Simulation summary

Within HSE06-D3(BJ) on r²SCAN+rVV10 geometries, an AlTe monolayer with the GaSe structure on polar monolayer In2S3 with the α-In2Se3 structure (1×1 on 1×1, lattice matched by straining the polar layer, dipole pointing to the GaSe-type AlTe on the 4-coordinated-metal side) (remark: not checked against measurements) is found to have an electric potential of the vacuum above relative to the vacuum below of 1.676 V. Within binary-encounter-Bethe (BEB) theory on G0W0 levels//ωB97X-D3(BJ), gaseous Ni(CO)3(SMe2) (name: tricarbonyl(dimethyl sulfide)nickel) (remark: not checked against measurements) is found to have a maximum total electron-impact ionization cross section of 22.9 Å² and an energy of the electron-impact ionisation cross-section maximum of 90 eV. Within DFT-r2SCAN, an ordered substitutional alloy with C occupying 1/8 of the Al sites in AlN (space group P6_3mc) (wurtzite-derived Al7CN8 supercell, neutral, Cm, under [0001] uniaxial tension, remaining stresses fully relaxed) (remark: the cell distorts with no load, and only one orientation of that was followed) is found to have a total magnetic moment of the 16-atom cell at a tensile strain of 0% of 1 Bohr magnetons, a total magnetic moment of the 16-atom cell at a tensile strain of 1% of 1 Bohr magnetons, a total magnetic moment of the 16-atom cell at a tensile strain of 2.5% of 1 Bohr magnetons, a total magnetic moment of the 16-atom cell at a tensile strain of 5% of 1 Bohr magnetons, a total magnetic moment of the 16-atom cell at a tensile strain of 7.5% of 1 Bohr magnetons and a total magnetic moment of the 16-atom cell at a tensile strain of 10% of 1 Bohr magnetons. aqueous [Ag(C2O4)(OH)]²⁻ (linear, singlet, ligand bound by 1 carboxyl O; ligand, in any protonation state: oxalate) was studied in B3LYP-D4/C-PCM with no outer waters, where its O–H bond length of the H with the most positive partial charge equals 0.969 Å, its vibrational ZPE equals 95.1 kJ/mol and its ligancy of Ag equals 2. Within HSE06 on r²SCAN geometries, an O atom (bonded to 1 In, 2 Ga and 1 Zn; 2.73 Å from the defect) at an O vacancy (charge +2; the missing O was bonded to 1 Ga and 2 Zn; nearest metals Zn at 2.3 Å, Zn at 2.4 Å, Ga at 2.5 Å, Zn at 2.9 Å and Ga at 3.0 Å) in amorphous 1:3:6 indium-gallium-zinc oxide (remark: such values missed their lab check; a learned potential made the glass) is found to have a C_Q (e²qQ/h) of ¹⁷O of 1.88 MHz. Within PBEsol on r²SCAN geometries, interstitial O (2.3 Å into the electrode from the electrode's outer plane; nearest its centre are O at 0.0 Å, Ti at 2.1 Å and Ti at 2.1 Å) in a stack of TiN(001)/HfO2(010)/TiN(001) heterostructure with HfO2 in the monoclinic phase (remark: atoms' shifts narrowly missed their lab check; one small model of the interface; the stack has a lower, rebuilt form; includes a wider rearrangement of the stack; atoms move off their sites) is found to have a defect-induced Ti 2p XPS binding energy shift in the initial-state approximation for the one atom of the lower-valued of 2 types located 2.1 Å from the center of the defect of 0.00 eV, an initial-state Ti 2p core-electron binding energy shift (ΔCEBE) induced by the defect on one atom lying 2.1 Å from its centre, the higher in value of 2 classes at that radius of 0.15 eV, a defect-induced Ti 2p XPS binding energy shift in the initial-state approximation for the one atom of the lower-valued of 2 types located 2.2 Å from the center of the defect of -0.07 eV, a mean initial-state Ti 2p core-electron binding energy shift (ΔCEBE) induced by the defect on 2 atoms lying 2.2 Å from its centre, the higher in value of 2 classes at that radius of 0.10 eV, a defect-induced N 1s BE shift in the initial-state approximation (one atom, 2.5 Å from the defect center) of 0.66 eV and a defect-induced Ti 2p BE shift in the initial-state approximation (one atom, 2.8 Å from the defect center) of -0.07 eV. Ir(CH2CHCH2)3* on CH2CHCH2-precovered Ir(111), 1.9 CH2CHCH2 nm⁻² (slab cell with a surface area of 1.61 nm²) was studied in r²SCAN+rVV10//rev-vdW-DF2 (remark: the same calculation in rev-vdW-DF2 missed its lab check on clean surfaces), where its adsorption energy E_ads (negative = bound) equals -1.41 eV. gaseous SiH3(iPr-amd) (name: (N,N'-diisopropylacetamidinato)silane) was studied in G0W0@ωB97X-D3(BJ)//ωB97X-D3(BJ), where its IE of occupied level 1, numbered from the top with degenerate levels merged equals 8.3 eV, its IE of occupied level 2, numbered from the top with degenerate levels merged equals 9.2 eV, its IE of occupied level 3, numbered from the top with degenerate levels merged equals 11.0 eV, its IE of occupied level 4, numbered from the top with degenerate levels merged equals 11.3 eV, its IE of occupied level 5, numbered from the top with degenerate levels merged equals 12.1 eV and its IE of occupied level 6, numbered from the top with degenerate levels merged equals 12.3 eV. An In atom (with a share of the trapped electrons; neighbours O at 2.17, 2.18, 2.28, 2.31 and 2.44 Å; nearest metal In at 2.78 Å; 4.45 Å from the defect) at interstitial H (charge -1; as a hydroxyl; nearest metals In at 2.5 Å, In at 2.5 Å, In at 2.7 Å, Zn at 2.8 Å and In at 2.9 Å) in amorphous In-Zn oxide (In:Zn = 1:1) was studied in r²SCAN ΔSCF (remark: not checked against measurements; a learned potential made the glass; it may ionize in a larger cell; metals trap two of the electrons, and in HSE06 such forms are almost never as stable as charge +1; without the cell's charged background, about 0.2 eV higher per unit of positive charge), where its EB(In 3d) − ⟨EB(In 3d, defect-free film)⟩ equals -0.30 eV. Within dielectric-dependent range-separated hybrid r²SCAN, Te on S's site beside a vacancy of S across the layer in free-standing monolayer 2H-MoS2 is found to have an equilibrium charge state at midgap of 0.00 e, a highest accessible stable charge state q of 1 e and a lowest thermodynamically stable charge state of -1 e. Within r²SCAN+rVV10, the band of the bend of CH bonded to two C and three W (mixed with the C-C stretch of CH bonded to two C and two W; bend of CH bonded to two C and W; the 2nd highest in wavenumber of 3 such; one mode per cell) at the reacting site after the step RuCp2 → Ru(C5H5)* + C5H5* on bare tungsten (110) substrate (1.1 nm² per periodic cell) (remark: such values missed their lab check in r2SCAN+rVV10; the product may have lower forms) is found to have a harmonic vibrational wavenumber ν̃ of 925 cm^-1. Within HSE06//r²SCAN+rVV10, the removal of one surface atom as SiO(g) on (2×1)-reconstructed Si0.5Ge0.5(100) surface with every dimer atom capped by a single H, after adsorbing 19.6 × 10¹⁴ O atoms/cm² (1.23 nm² slab cell) (remark: not checked against measurements; a rebuilt layer, which a real surface needn't reach; an upper bound; one random arrangement of the alloy) is found to have a removal energy of the most easily removed site found, with surface species providing any ligands of 5.44 eV. The v(Al)-Hf(Al) complex in θ-Al2O3 (space group C2/m) (charge +1, spin 3/2, on the Al site with 4 O at a mean 1.77 Å and the Al site with 4 O at a mean 1.77 Å, about Cs symmetry, nucleus: O with 3 Al at 1.76 to 1.89 Å, 2.46 Å from the atom with the most spin, mean of 2 alike) was studied in r²SCAN on HSE06 geometries (remark: the ground state is unsure), where its ¹⁷O nuclear quadrupole coupling e²Qq/h equals 1.32 MHz and its integrated spin magnetization in the atom's Voronoi volume equals 0.123 electrons. The 18 Ga atoms in amorphous indium gallium oxide with an atomic In:Ga ratio of 3:1 (defect-free quenched configuration #8) was studied in DFT-r2SCAN (remark: not checked against measurements; a learned potential made the glass), where its site-to-site standard deviation of the initial-state gallium 1s core-level shift equals 0.17 eV, its min. Ga 1s ΔEB (initial state, vs. mean) equals -0.23 eV and its maximum initial-state Ga 1s binding-energy shift relative to the mean over these atoms equals 0.34 eV. The recoil ejection of Zn from the surface of bare zinc-blende ZnS(110) (kick along the outward normal to the Zn atom, which has 3 Zn-S bonds to the surface and lies 0.56 Å below the highest atom, 1.22 nm² cell at 0 K, one trajectory after a recoil of 7.413 eV) was studied in r²SCAN molecular dynamics, where its Zn kinetic energy perpendicular to the surface at 12.76 fs equals 6.82 eV, its Zn kinetic energy perpendicular to the surface at 23.02 fs equals 6.01 eV, its Zn kinetic energy perpendicular to the surface at 36.45 fs equals 4.72 eV, its Zn kinetic energy perpendicular to the surface at 49.23 fs equals 3.45 eV, its Zn kinetic energy perpendicular to the surface at 67.81 fs equals 1.98 eV and its Zn kinetic energy perpendicular to the surface at 91.54 fs equals 1.11 eV. The reaction N-H* + YCp3 → N-Y(C5H5)2* + CpH (first ligand exchange) on β-Si3N4(0001) surface with 6.0 NH2/nm² and 6.0 NH/nm² (A_cell = 1.50 nm²) was studied in HSE06-D3(BJ)//r²SCAN+rVV10 with a ωB97M-V cluster correction (remark: not checked against measurements), where its adsorption energy prior to reaction (negative values indicate binding) equals -1.18 eV, its ΔE from infinitely separated reactants to infinitely separated products equals 0.53 eV, its ΔE (separated reactants → adsorbed products, before desorption) equals -0.12 eV and its energy required to desorb the gaseous product equals 0.65 eV. Pd(Ga) in GaAs (charge 0, spin 3/2, about Td symmetry, nucleus: As with 4 Ga at 2.45 to 2.46 Å, 6.18 Å from the atom with the most spin, mean of 12 alike) was studied in r²SCAN on HSE06 geometries (remark: the ground state is unsure; the isotropic part lacks core polarization; in a test radical the isotropic part was over 25% off the all-electron value), where its A_iso(⁷⁵As) equals 14.4 MHz and its ⁷⁵As dipolar hyperfine coupling A_dip (A∥ = A_iso + 2A_dip) equals 4.17 MHz. a Si dangling bond (backed by one Ge, one O and one Si) near the interface of HfO2/SiO2 on Si0.5Ge0.5(001) strained to Si (0.4 Å into the Si0.5Ge0.5 from interface 4, the lower (001) face of Si0.5Ge0.5 against SiO2, total charge 0, reaction: Si-H + H′2 → Si-H′ + HH′) was studied in RPBE (remark: one path at one site in one model; the products have a lower arrangement; the same calculation in HSE06 missed its lab check), where its energy of the final state with respect to the neutral passivated site alone and a free H2 molecule equals 0.80 eV. Within TASK, a near-interface O vacancy with 2 N substituted for 2 O beside it, for amorphous La2O3 on amorphous SiO2 (at a depth of 1.8 Å in amorphous La2O3 from interface 1) (remark: one site in one model; a metastable level in HSE06; involves a charge at which two N have bonded as N2 or its anion; the defect moves or rebonds away from this site; includes a wider rearrangement of the stack; the same calculation in HSE06 missed its lab check) is found to have an Et − Ev (+1/0), a-La2O3 of 1.14 eV. Within DFT-r2SCAN, a Ga atom (bonded to 5 O; 2.72 Å from the defect) at interstitial H (charge +1; as a hydroxyl; nearest metals Ga at 2.4 Å, Ga at 2.4 Å, Ga at 2.7 Å, In at 3.1 Å and Ga at 3.1 Å) in amorphous In-Ga-Zn oxide (In:Ga:Zn = 1:4:1) (remark: not checked against measurements; a learned potential made the glass; without the cell's charged background, about 0.2 eV higher per unit of positive charge; with the core hole its sign may differ) is found to have an initial-state contribution to the Ga 1s binding energy shift from the average over Ga atoms in the defect-free film of -0.09 eV and an initial-state contribution to the Ga 1s binding energy shift, referenced to the same atom with no defect present of 0.20 eV. H2O on acac-precovered Mo(321) (1.8 acac/nm²) (1.67 nm² cell, acac: acetylacetonate) was studied in r²SCAN+rVV10//rev-vdW-DF2 (remark: the same calculation in rev-vdW-DF2 missed its lab check on clean surfaces; the layer has a lower arrangement that the search missed; the clean surface's cell may differ in width), where its weakening of adsorption relative to the clean surface (positive if weaker) equals 0.02 eV. Within HSE06-D3(BJ)//r²SCAN+rVV10, the ligand transfer F* + AlH(CH3)2 → H* + AlF(CH3)2, which hands H to a top Al atom (originally bonded to 4 F and 2 O) on amorphous AlOF model (1.39 nm² slab cell) (remark: not checked against measurements; one site of one small amorphous model; the starting site has a lower form) is found to have a pre-reaction adsorption energy, negative for a bound state of -2.01 eV, a reaction energy before product desorption, relative to the separated reactants of -1.69 eV and a reaction energy from the separated reactants to the separated products, in the surface's lowest form found of -0.03 eV. Within harmonic transition-state theory on RPBE//rev-vdW-DF2, cleavage of SiH2Cl2* into SiH2Cl* + Cl* on a NbSi2(10-12) slab terminated by Si and pre-covered by 3.9 N(CH3)2 per nm² (slab cell with a surface area of 1.53 nm²) (remark: the barrier may be far too high, as the path may not begin at the reactant's lowest pose; the layer rearranges into a higher form than its reference, and a lower one may exist; getting through the layer probably has a higher barrier; the saddle is mainly another motion than the bond's breaking; further bonds break past the saddle) is found to have a log10 of the unblocked reaction probability per gas-surface encounter at 300 °C (no blocking by the layer) of -16.5. Within HSE06 ΔSCF on r²SCAN geometries, the C(N)-C(B) complex in hexagonal BN (at the measured lattice, charge 0, atom: C with 1 C at 1.37 Å and 2 N at 1.41 Å, part of the defect) (remark: such values missed their lab check) is found to have a C 1s XPS chemical shift vs. C on the N site (q = -1) of 7.35 eV.